Computed values

compound  symmetry  system  method  E_f [eV]
hafnium oxide  #29  point defect V_Hf⁰, hafnium chemical potential at its upper limit  r²SCAN  15.85
platinum diselenide  #166  point defect V_Se⁰, selenium chemical potential at its upper limit  r2SCAN+rVV10  2.21
MnFe14Al  Cmmm  neutral Fe vacancy, Fe-rich  r²SCAN  1.50
2H-silver indium oxide  #194  point defect V_O⁰, oxygen chemical potential at its upper limit  r²SCAN  3.49
barium germanate  #19  point defect V_O⁰, oxygen chemical potential at its upper limit  HSE06  3.43
Ca3Mo2O7  #36  point defect V_O⁰, oxygen chemical potential at its upper limit  r²SCAN  5.43
Ag3Ba2In  #8  point defect V_Ba⁰, barium chemical potential at its upper limit  r²SCAN  2.07
Ge2O6Zr  #136  point defect V_O⁰, oxygen chemical potential at its upper limit  r²SCAN  4.73
Al4CdSSb4  #160  point defect V_S⁰, sulfur chemical potential at its upper limit  r2SCAN+rVV10  3.45
R-niobium pentoxide  #12  point defect V_Nb⁰, niobium chemical potential at its upper limit  r²SCAN  13.30
AuBr5La4  #12  point defect V_Br⁰, bromine chemical potential at its upper limit  r2SCAN+rVV10  4.16
Cd4MnTe5  I-4  neutral Te vacancy, Te-rich  r2SCAN+rVV10  2.74
rhombohedral bismuth ferrite  -  point defect V_O⁰, oxygen chemical potential at its upper limit  r²SCAN  3.92
Cu2MgSnTe4  #121  point defect V_Te⁰, tellurium chemical potential at its upper limit  HSE06  1.76
HgGa2Se2  R-3m  neutral Se vacancy, Se-rich  r2SCAN+D4  3.12
BaHf4N6  #63  point defect V_N⁰, nitrogen chemical potential at its upper limit  r²SCAN  1.37